DFT results

1. MoSi2-type Ti2Zn (space group I4/mmm): r2SCAN net magnetic moment 0.00 μB/atom
2. Ho2Pd2SbTe (space group P-4m2): r2SCAN (remark: 4f moments left out) net magnetic moment 0.00 μB/atom
3. SrSi2O2N2 (space group Cmc21): r2SCAN net magnetic moment 0.00 μB/atom
4. strontium metatantalate (SrTa2O6) (space group P4/mmm): PBE net magnetic moment 0.00 μB/atom
5. ZnBe2N2 (space group I4/mmm): r2SCAN net magnetic moment 0.00 μB/atom
6. Li2Ni3O6 (space group C2/m): r²SCAN+U net magnetic moment 0.00 μB/atom
7. PdHf2Te2 (space group I4/mmm): r²SCAN+rVV10 (remark: the magnetic order is undecided) net magnetic moment 0.00 μB/atom
8. Rb2TlPdCl5 (space group Pmma): r2SCAN net magnetic moment 0.00 μB/atom
9. tantalum pentoxide (Ta2O5) (space group I41/amd): r2SCAN net magnetic moment 0.00 μB/atom
10. HfTiIr6B (space group P4/nmm): r2SCAN net magnetic moment 0.00 μB/atom
11. Tl3TaS4 (space group R32): r2SCAN net magnetic moment 0.00 μB/atom
12. NiCuZn2 (space group Fm-3m): r2SCAN net magnetic moment 0.00 μB/atom
13. B28O41Cl2 (space group C2): r²SCAN+rVV10 net magnetic moment 0.00 μB/atom
14. LiMg2NiO4 (space group P4/mmm): r²SCAN+U net magnetic moment 0.21 μB/atom
15. beryllium metaphosphate (BeP2O6) (space group C2/m): r²SCAN+rVV10 net magnetic moment 0.00 μB/atom
16. Sr4OsO6Cl (space group P4/mmm): r²SCAN+rVV10 net magnetic moment 0.00 μB/atom
17. Cs3NiCl5 (space group I4/mcm): PBE net magnetic moment 0.22 μB/atom
18. Na3MnNbO5 (space group P-1): r²SCAN+U net magnetic moment 0.00 μB/atom
19. barium cobalt orthosilicate (BaCoSiO4) (space group R3): r²SCAN+U net magnetic moment 0.00 μB/atom
20. KZnBi (space group P4/nmm): r²SCAN+rVV10 net magnetic moment 0.00 μB/atom
21. Rh3TiTe6 (space group P-31c): r2SCAN net magnetic moment 0.12 μB/atom
22. RbNa2SbS4 (space group I-42m): PBE net magnetic moment 0.00 μB/atom
23. CsMn2SbS (space group I4mm): r²SCAN+rVV10 net magnetic moment 0.00 μB/atom
24. RbNaBe2Sb2 (space group P-3m1): r2SCAN net magnetic moment 0.00 μB/atom
25. Cs2NiCoO4 (space group C2): r²SCAN+U net magnetic moment 0.38 μB/atom
26. CsMg2AuBi2 (space group I4/mmm): r²SCAN+rVV10 net magnetic moment 0.00 μB/atom
27. Zr3Co3Ga2Si (space group Amm2): PBE net magnetic moment 0.00 μB/atom
28. RbCu2TaO5 (space group P4/mmm): r²SCAN+rVV10 net magnetic moment 0.00 μB/atom
29. Li2ZnGe2Si2 (space group I-4): r2SCAN net magnetic moment 0.00 μB/atom
30. calcite-type indium borate (space group R-3c): HSE06 net magnetic moment 0.00 μB/atom
31. Sr4CuO5 (space group P21/m): r2SCAN net magnetic moment 0.00 μB/atom
32. Dy2CoTcO6 (space group P21/m): r2SCAN (remark: 4f moments left out) net magnetic moment 0.00 μB/atom